compound  symmetry  method  computed band gap [eV]  experiment
TiP2Se6  Fdd2  r2SCANh  1.95  -
BeB2C2  Pmc2_1  r2SCAN meta-GGA  0.39  -
TcMn2O6  P-31m  HSE06 hybrid DFT  2.21  -
Y2Ti2O7  C2/m  HSE06 hybrid DFT  5.66  -
VNbSe4  P-6m2  r2SCAN+rVV10  0.00  -
PbGe2O6  Pbcn  HSE06 hybrid DFT  2.19  -
lanthanum gallate (LaGaO3)  P2_1/m  r2SCAN meta-GGA  4.24  LaGaO3 (orthorhombic perovskite, Pnma): band gap = 4.4 eV
LaIn3O6  P21/m  r2SCAN meta-GGA  2.38  -